We ran DFT-PBEsol on Sb substituting for Ga in rhombohedral GaInZnO4 (R3m, No. 160) (ordered cell, neutral defect) (remark: its small supercell probably lowers the symmetry) and found that its d(Sb–O) for the 2 closest O atoms is 2.07 angstrom, its Sb–O stretching force constant for the 2 nearest O neighbors is 9.1 eV/Å², its separation between antimony and its 3rd closest neighbouring oxygen atom is 2.09 angstrom, its Sb–O bond-stretching force constant k (3rd closest O atom) is 8.4 eV/Å², its Sb–O distance (4th nearest O atom) is 2.11 angstrom and its bond-stretching force constant k between Sb and its 4th closest O atom is 4.9 eV/Å². We ran HSE06 + Boltzmann transport with a constant mean free path on orthorhombic CuZr2Ge4 (Cmcm, No. 63) (r2SCAN-relaxed structure, c < a < b) (remark: the same calculation in r2SCAN missed its lab check; so anisotropic that a polycrystal's value can lie far from the mean) and found that its apparent carrier conc. n_Hall at 295 K (from magnitude of avg. R_H) is 0.736 ×10²² cm⁻³ and its μ_Hall/ℓ (T = 295 K, MFP ℓ in nm) is 3.67 cm² V⁻¹ s⁻¹.